* GaAlAsSb (P3m1, trigonal): PET-MAD-S 1.6 (machine-learned potential) lowest optical-branch frequency at the BZ center (negative for an imaginary mode) 36.71 cm⁻¹
* SrSnSe₂ (R-3m, rhombohedral): PBEsol on HSE06 bands+SOC orientation-averaged electron mobility at 300 K 105.6 cm2/V·s, electron mobility in the ab plane at 300 K 125.7 cm2/V·s, electron mobility μ_e in the c direction at 300 K 65.42 cm2/V·s, directionally averaged hole mobility at 300 K 61.71 cm2/V·s, hole drift mobility μ_p (⊥ c, T = 300 K) 57.93 cm2/V·s, hole drift mobility μ_p (∥ c, T = 300 K) 69.28 cm2/V·s
* TiIrCo2 (P4/mmm), on the lattice of TiIrPt2: r2SCAN+SOC (remark: doubtful) net magnetic moment μ 0.73 μB/atom
* Ga₅AsSb₄ (Imm2, orthorhombic): GGA-PBEsol Debye temperature Θ_D from the average sound velocity 266.1 K
* FeB (Cmcm), +1.2% biaxial strain in the (001) plane: HSE06 hybrid DFT (remark: doubtful: the cells may be in different spin or electronic states, so their differences needn't come from the stated change; without LO-TO splitting) maximum zone-center phonon frequency (no LO-TO splitting) 895 cm⁻¹
* NbWTiO₉ (P3m1, trigonal): PET-OMat-S (machine-learned potential) atomic volume 15.0 Å^3/atom
* Pd₂InGa (Cmmm, orthorhombic): SevenNet-0 (machine-learned potential) atomic volume 16.6 Å^3/atom
* Co2HfGe2 (I4/mmm): PET-OMat-S (machine-learned potential) atomic volume 14.5 Å^3/atom